r²SCAN+rVV10 predicts that HfO2 (polar orthorhombic, No. 29) doped with Y and V on 3.12% and 3.12% of the cation sites respectively (no applied stress, Hf30YVO64 quasirandom supercell (one configuration), homogeneous reversal via polar-spacer layer interchange) has a mean displacement of the anion sublattice relative to the cation sublattice of 0.537 Å and an effective charge of an anion over its travel of -1.93 e.

r²SCAN+rVV10 gives ZrO2 (polar orthorhombic, No. 29) doped with Mg and Nb on 6.25% and 12.5% of the cation sites respectively (cell relaxed to zero stress, single Zr26Nb4Mg2O64 SQS, all units switched together via the tetragonal structure) a mean displacement of the anion sublattice relative to the cation sublattice of 0.552 Å and an effective charge of an anion over its travel of -1.98 e.